First-principles data

Calculations on GaAlO3 [R32] with r2SCAN yield an atomic volume of 9 Å^3/atom.
Calculations on La3Au8Al3 [C2/m] with linear response in r2SCAN yield an electron-phonon interaction constant λ of 0.51.
With r2SCAN+U, we obtain for RaMn2O(AsO4)2 [C2] an atomic volume of 15 Å^3/atom.
Calculations on Sr3Ni2Cu4P6 [Immm] with r2SCAN yield a bulk modulus K of 84 GPa.
Calculations on LiMn3Br8 [R-3m] with r2SCAN+rVV10 yield a net spin moment of 1.2 μB/atom.
With DD-r2SCANH with spin-orbit coupling, we obtain for ZnIn2SnO6 [R3] a smallest vertical gap relative to the band gap E_g, both from DD-r2SCANH of 0.02 eV.
With r2SCAN, we obtain for the (013) facet of Sc3Ni4Ge4 [Immm] (spin-unpolarized) a specific surface energy of 1.7 J m-2.
Calculations on the (10-10) facet of Hf2S [P63/mmc] with r2SCAN yield a specific surface energy of 1.8 J m-2.
With HSE06, we obtain for half-Heusler LiMgBi [F-43m] a calculated smallest direct gap of 1.12 eV. In the lab, it shows a band gap of 0.4 eV (antifluorite type).
With r2SCAN, we obtain for the (100) facet of Heusler Fe2TiSn [Fm-3m] a specific surface energy of 1.7 J m-2.
With r2SCAN, we obtain for LuPdAl [P-62m] a bulk modulus K of 110 GPa.
Calculations on stannite Cu2CdSiTe4 with r2SCAN+rVV10 yield a κ_L along the highest-κ direction at 300 K (r2SCAN, BTE) of 5.43 W m⁻¹ K⁻¹.
Calculations on Sn2Te3 [R-3m] with Ziman's formula (on r2SCAN's electron-phonon coupling, with PBEsol's spin-orbit correction) yield a phonon-limited TCR at 300 K (r2SCAN, including any SOC correction) of 0.340 % per K.
With phonons at Γ and the response to a field (r2SCAN+rVV10), we obtain for Cu2Ga2TeSe3 [C2] a total (electronic + ionic) dielectric constant passed to AMSET of 12.3 and an effective energy of the polar optical phonons of 29 meV.
With r2SCAN, we obtain for SrAu2O4 [I41/a] a shear modulus of 45 GPa and a modulus of elasticity in tension of 119 GPa.
Calculations on LiGaPo2 [I-42d] with r2SCAN+rVV10 yield an atomic volume of 32 Å^3/atom.